First-principles data

Compound, Symmetry, System, Theory, Remark, Result
a-Ga-Zn-O (cation ratio Ga:Zn = 5:1), -, "O atom (bonded to 3 Ga; 3.13 Å from the defect) at an O vacancy with one H 2.2 Å away (charge -1; as H on metal; the missing O was bonded to 2 Ga and 1 Zn; the metals nearest to the vacant site are Ga at 1.6 Å, Ga at 1.7 Å, Zn at 2.4 Å, Ga at 3.0 Å and Ga at 3.1 Å)", HSE06 on r²SCAN geometries, such values missed their lab check; a learned potential made the glass; metals trap two of the electrons, NQCC C_Q for ¹⁷O 5.02 MHz
aqueous cleavage of the Si-Si bond of SiH2(NH2)-SiH3 (a cluster model of silicon-rich nitride) by F⁻, -, "3 extra explicit H2O, [etchant] = 1 M, associative pathway", r²SCAN-D4/SMD//B3LYP-D4, this method missed its lab check, "free energy of activation ΔG_act (25 °C, max. rise from reactants or any prior minimum) 61.2 kJ mol⁻¹; log10 of the Eyring rate constant per bond (s⁻¹) at 25 °C and 1 M etchant 2.1"
AlRh, Pm-3m, I trapped at a vacancy of Al, PBEsol on rescaled r²SCAN geometries, "not checked against measurements; the small cell strains the interstitial, raising its energy", log10 of the vacancy-to-host-atom ratio at which half of the iodine is trapped at 100 °C -103.1; log10 of the vacancy-to-host-atom ratio at which half of the iodine is trapped at 400 °C -57.1; log10 of the vacancy-to-host-atom ratio at which half of the iodine is trapped at 800 °C -35.7
"heterobilayer of PtSSe over ZrS2, stacked AbC CaB, with atomic planes Se, Pt, S from the bottom up in the upper layer", -, "stacking sequence read from the bottom up, capital letters denote anions, lattice-matched by strain", optB86b-vdW, not checked against measurements; sensitive to the choice of valence shells, E_rel (reference: AbC AbC stacking) 89.34 meV per unit cell; interlayer distance between facing atomic planes 3.573 Å
wurtzite BeO, P63mc, "B_Be center, spin state with total moment 0 μB for defect charge -3 and 1 μB for defect charge -4, metastable form of the defect at charge -4", HISS, the same atoms are lower as another defect; an unsure charge correction; such values missed their lab check, vertical optical transition energy for electron ionization at q = -4 3.22 eV; vertical emission energy for radiative hole capture at charge state -4 7.62 eV
a-In-Ga-O (cation ratio In:Ga = 3:1), -, "O atom (bonded to 2 In and 1 Ga; 2.15 Å from the defect) at an O vacancy holding one H (charge +1; as H on metal; the missing O was bonded to 2 In and 2 Ga; nearest metals Ga at 1.9 Å, In at 2.3 Å, Ga at 2.4 Å, In at 2.5 Å and Ga at 3.4 Å)", LAK on r²SCAN geometries, such values missed their lab check; a learned potential made the glass; the structure isn't a minimum in HSE06; includes a lasting rearrangement of the glass, NQCC C_Q for ¹⁷O 6.15 MHz
O vacancy with added H near the interface of amorphous HfO2 on monolayer WS2, -, at a depth of 1.1 Å in amorphous HfO2 from interface 1, HSE06+D3(BJ), one site in one model; not checked against measurements, "E_bind of H (isolated-atom reference, positive = stable against loss of the atom), same charge +1 with and without the atom 3.83 eV"
a-In-Zn-O (cation ratio In:Zn = 2:1), -, "O atom (bonded to 1 In and 3 Zn; 1.90 Å from the defect) at interstitial H (charge +1; as a hydroxyl; nearest metals Zn at 2.4 Å, Zn at 2.5 Å, In at 2.6 Å, Zn at 2.6 Å and Zn at 3.0 Å)", LAK on r²SCAN geometries, such values missed their lab check; a learned potential made the glass, NQCC C_Q for ¹⁷O 2.01 MHz
amorphous indium gallium zinc oxide with an atomic ratio of In:Ga:Zn = 3:2:1, -, "Ga atom (bonded to 4 O at 1.84 to 1.91 Å), pristine structure from quench run 5", LAK on r²SCAN geometries, such values missed their lab check; a learned potential made the glass, ⁷¹Ga C_Q 15.1 MHz
amorphous In-Ga-Zn oxide (In:Ga:Zn = 5:1:3), -, "O atom (bonded to 4 In; 2.97 Å from the defect) at interstitial H (charge +1; as a hydroxyl; nearest metals Zn at 2.6 Å, In at 2.6 Å, In at 2.7 Å, In at 2.7 Å and In at 2.8 Å)", LAK on r²SCAN geometries, such values missed their lab check; a learned potential made the glass, NQCC C_Q for ¹⁷O 1.64 MHz
rutile TiO2, P42/mnm, "Zn on Ti's site, charge -1, spin 1/2, about Cs symmetry, nucleus: O with 3 Ti at 1.93 to 2.00 Å, 2.72 Å from the atom with the most spin, mean of 2 alike", r²SCAN on HSE06 geometries, this charge is never the stable one; in a test radical the isotropic part was over 25% off the all-electron value, a_iso(¹⁷O) -9.39 MHz; anisotropic ¹⁷O hyperfine coupling constant b (A∥ = a + 2b) -6.89 MHz
reaction Hf(N(CH3)2)(Cp)* → Hf(Cp)* + N(CH3)2* on Hf/N-terminated HfN(100), -, -, r²SCAN+rVV10//rev-vdW-DF2, the same calculation in rev-vdW-DF2 missed its lab check, activation barrier relative to the adsorbed reactant 1.72 eV
"bare Ge(100), with buckled dimers (p(2×2))", -, "gain peak (mostly the C-C stretch of CH3 bonded to C) in the infrared difference spectrum (after less before, reacting groups only, field normal to the surface, 20 cm-1 line width) of the step Hf(NEtMe)4 → Hf(NEtMe)3* + NEtMe*, 1.3 nm² cell", r²SCAN+rVV10, the product may have lower forms, harmonic wavenumber 1043 cm-1
reaction Rh(CH2CHCHCH2)(Cp)* + O* → Rh(CH2CHCHCH2)* + cyclo[CH(O)CHCHCHCH]* on Rh(211), -, -, optB88-vdW//rev-vdW-DF2, "the same calculation in rev-vdW-DF2 missed its lab check; the path may rise further; a much lower path may exist; only an estimate, as no saddle converged", activation energy relative to the separately adsorbed reactants 2.92 eV
dissociation step *CH3NC(CH3)NCH → *CH3CNCH + *CH3N on the (110) facet of CoSi2 terminated by both Co and Si, -, -, rev-vdW-DF2, -, "r(C···N) of the scissile bond in the transition structure 2.01 Å; magnitude of the imaginary vibrational wavenumber at the saddle point, slab kept rigid 348 cm-1; Bader charge on the adsorbate in the transition state (net) -2.69 e; zero-point energy correction to the forward activation energy -0.10 eV"
monoclinic ZrO2, P21/c, "Al_Zr-N_O, charge -1, spin 1/2, on the O site with 3 Zr at a mean 2.09 Å, about C1 symmetry, nucleus: Zr with 6 O at 2.04 to 2.29 Å and 1 N at 2.20 Å, 2.2 Å from the atom with the most spin", r²SCAN on HSE06 geometries, this charge is never the stable one; the isotropic part lacks core polarization; in a test radical the isotropic part was over 25% off the all-electron value, axial hyperfine parameter b of ⁹¹Zr (defined by A∥ = a + 2b) -1.13 MHz
"MoTe2 (2H polytype, P63/mmc) containing 2.6×10²⁰ Ta atoms per cm³ on 2% of its Mo lattice sites", -, "neutral dopants periodically arranged in the layered bulk, cell fixed to the undoped r2SCAN+rVV10 one, spin-orbit interaction omitted", TASK on r²SCAN+rVV10 geometries, not checked against measurements, "EF depth below EV (undoped host in the RBA, same hole density p) 0.090 eV; DOS(EF) of the pristine host under equivalent rigid-band hole doping 5.7e+21 per eV per cm³"
prereaction complex for gas-phase formation of Sc(PH2)Cl2 and HCl from ScCl3 and PH3 by protonolysis, -, S = 0, ωB97X-D3(BJ), -, H–Cl separation for the bond created by the reaction 4.03 Å; MBO(H–Cl) for the bond formed during the reaction 0.00
α-cristobalite SiO2(101) with 4.9 single silanols per nm², -, "band of the antisymmetric N-C stretch of CH3 bonded to N (mixed with the rock of CH3 bonded to N; the higher in wavenumber of 2 such; one mode per cell) at the reacting site after the step O-SiMe3* + ZrCp(NMe2)3 → O-Zr(C5H5)(NMe2)2* + SiMe3(NMe2) (earlier: SiMe3(NMe2) binds at O-H and loses NMe2 as HNMe2), 1.6 nm² cell", r²SCAN+rVV10, such values missed their lab check in r2SCAN+rVV10; the product may have lower forms, harmonic wavenumber 1181 cm-1
clean AlN(10-10) surface, -, "ordered monolayer of the amine C12H27N (R-NH2 → RNH2*, R = dodecyl), 4.32 molecules/nm², 2 per cell", rev-vdW-DF2, "not checked against measurements; protons moved, so the layer isn't quite the equation's product", "average reaction energy per adsorbate (uncoated surface and gas as reference, negative = favourable) -3.29 eV; energy change per unit area on reaction of the gas with the uncoated surface (negative if energy is released) -14.2 eV/nm²"
the reaction Ni(CH2CHCH2)2* → Ni(CH2CHCH2)* + CH2CHCH2* on Si-terminated NiSi2(111) precovered with 7.8 H per nm², -, 1.15 nm² cell, RPBE//rev-vdW-DF2, -, "ETS relative to the gas-phase reactant 0.25 eV; transition-state destabilisation relative to the clean surface, both energies referenced to the gas (positive = less stable) 1.69 eV"
first transition state for cleavage of the Si–N bond in the SiCN cluster model SiF3-N(CH3)SiH3 by OH⁻ in aqueous solution, -, "3 further explicit waters, etchant at 1 mol/L, associative path; at this point: Si-O forms and H transfer", B3LYP-D4/C-PCM, -, "length of the Si–N bond to the leaving group 1.677 Å; magnitude of the imaginary frequency ν‡ 55 cm-1; r(Si–O, forming) 2.601 Å; ∠(forming bond, bond to LG) 84 °"
bare In0.5Ga0.5As(110), -, "surface Ga atom (bonded to 3 As, and to F of the adsorbate; 0.4 Å below the adsorbate-free surface's top heavy atom) beside reacted XeF2 (split into Xe (with no bond to the surface), F (on Ga) and F (on As)), coverage 0.69 per nm²", r²SCAN+rVV10, the alloy is an ordered stand-in; other products may be lower, distance from Ga to its nearest bonded As neighbour 2.43 Å; longest Ga–As bond 2.58 Å; substrate–adsorbate bond distance d(Ga–F) 1.78 Å
a-In-Ga-O (cation ratio In:Ga = 1:2), -, "O atom (of a hydroxyl; neighbours Ga at 1.81 Å (which has 4 O), Ga at 2.06 Å (4 O); H at 0.981 Å; 0.98 Å from the defect) at interstitial H (charge -1; as a hydroxyl; nearest metals Ga at 2.4 Å, Ga at 2.5 Å, Ga at 2.7 Å, Ga at 2.8 Å and In at 3.2 Å)", r2SCAN meta-GGA, "such values missed their lab check; a learned potential made the glass; it may ionize in a larger cell; metals trap two of the electrons, and in HSE06 such forms are almost never as stable as charge +1", NQCC C_Q for ¹⁷O 6.85 MHz; asymmetry parameter η of the electric field gradient tensor 0.75